| compound | space group | method | remark | result |
|---|---|---|---|---|
| monoclinic F₆MgTi | C2/m, #12 | r2SCAN meta-GGA | doubtful | hole mass (harmonic mean over directions) 3.099 m_e |
| monoclinic Bi₃S₄Se₂Y | Pm, #6 | MGGAC | - | hole mass (harmonic mean over directions) 0.563 m_e |
| monoclinic BiGaIn₂S₆ | Cm, #8 | optB88-vdW | - | hole mass (harmonic mean over directions) 0.869 m_e |
| orthorhombic O₄SiTi | Pnc2, #30 | optB86b-vdW | - | hole mass (harmonic mean over directions) 1.470 m_e |
| orthorhombic H₅I₂N | Imm2, #44 | r2SCAN+D3(BJ) | doubtful | hole mass (harmonic mean over directions) 1.188 m_e |
| tetragonal Br₄In₂Se | I4/mmm, #139 | DFT-LDA | - | hole mass (harmonic mean over directions) 0.207 m_e; shear modulus (Hill average) 9.18 GPa; Young's modulus (Hill average) 23.92 GPa; elastic constant C11 36.54 GPa; elastic constant C12 13.18 GPa |
| triclinic Be₂CdS₂Se₂Te₂Zn₃ | P1, #1 | DFT-LDA | doubtful | hole mass (harmonic mean over directions) 0.521 m_e |
| monoclinic CdCu₂SSiTe₃ | Cm, #8 | r2SCAN meta-GGA | - | hole mass (harmonic mean over directions) 0.248 m_e |